crystal; space group; system; functional; theoretical band-gap energy [eV]
tetragonal TiMoCN; P4mm; cell parameters taken from TiNbCN; HSE06; 0.00
monoclinic CuAuBi3; P2_1/m; -; HSE06; 0.00